Computed values

Formula & Symmetry & Case & Theory & Remark & Result \\
\hline
atomic Ti incorporated interstitially in silicon-rich a-SiN:H ([H] = 13 at.%) & - & for q = 0, averaged over cells with only the lowest-energy site of each counted & DFT-r2SCAN & this method missed its lab check; the glass is a bond-switching model & nearest-neighbour distance from Ti 1.89 Å \\
Ta & Im-3m & Ti substituting for Ta at a ⟨100⟩ edge dislocation, Burgers vector b = ⟨100⟩, ξ = ⟨011⟩, glide on (011), linear defect density of 1 per 9.3 Å & DFT-PBEsol & - & bulk value of the shortest Ti bond length 2.84 Å; Lowdin charge of Ti, bulk 0.39 e \\